hybrid DFT (HSE06) run on Nb2FePtSn2 in I-42d, biaxial ε∥ = -1.5%, (100) plane finished: lowest optical phonon frequency at Γ (imaginary shown as negative) = 99.55 cm-1
DFT (r2SCAN) run on InGa3P3As in P3m1 finished: lowest optical phonon frequency at Γ (imaginary shown as negative) = 53.21 cm-1, directionally averaged lattice thermal conductivity κL at 300 K = 36.82 W/mK, basal-plane (⊥ c) lattice thermal conductivity at T = 300 K = 40.31 W/mK, average κL at 300 K (isotopically pure) = 37.78 W/mK
N12 run on Sr2SH2 in I4/mmm, keeping the Ba2SH2 lattice finished: lowest optical phonon frequency at Γ (imaginary shown as negative) = 24.18 cm-1
DFT-PBEsol run on AlB4N4P in R3m, +1.2% [11-20]/[1-100] shear strain finished: lowest optical phonon frequency at Γ (imaginary shown as negative) = 156.3 cm-1
PET-MAD-S 1.6 (machine-learned potential) run on KLa2F7 in Cmmm finished: lowest optical phonon frequency at Γ (imaginary shown as negative) = -70.78 cm-1
PET-OMat-S (machine-learned potential) run on TiTaW2 in F-43m finished: lowest optical phonon frequency at Γ (imaginary shown as negative) = 126.3 cm-1
DFT-PBEsol run on double perovskite Sr2AlNbO6 (remark: doubtful: two programs disagree under PBEsol) finished: lowest optical phonon frequency at Γ (imaginary shown as negative) = -47.91 cm-1
DFT (r2SCAN) run on LaZrZnCd in I4/mmm finished: lowest optical phonon frequency at Γ (imaginary shown as negative) = 45.94 cm-1
PET-OMAD-S (machine-learned potential) run on SbInTe2 in R-3m finished: lowest optical phonon frequency at Γ (imaginary shown as negative) = 63.72 cm-1
PET-OMat-S (machine-learned potential) run on CaYCuGa in F-43m finished: lowest optical phonon frequency at Γ (imaginary shown as negative) = 82.16 cm-1
HSE12 run on CaOsPtSi2 in I-4m2 finished: lowest optical phonon frequency at Γ (imaginary shown as negative) = 128.2 cm-1
hybrid DFT (HSE06) run on Ti3MoIr2 in Cmmm finished: lowest optical phonon frequency at Γ (imaginary shown as negative) = 117.1 cm-1
PET-MAD-S 1.6 (machine-learned potential) run on Y6C3Se2S in C2/m, +1% biaxial strain in the (001) plane finished: lowest optical phonon frequency at Γ (imaginary shown as negative) = 119.6 cm-1
SevenNet-0+D3(BJ) (machine-learned potential) run on Sc2GaAl2N5 in R3m finished: lowest optical phonon frequency at Γ (imaginary shown as negative) = 105.5 cm-1
DFT (r2SCAN) run on In3AlPAs3 in Cm finished: lowest optical phonon frequency at Γ (imaginary shown as negative) = 50.40 cm-1
HISS run on Ba2ScO3 in Immm finished: lowest optical phonon frequency at Γ (imaginary shown as negative) = 86.38 cm-1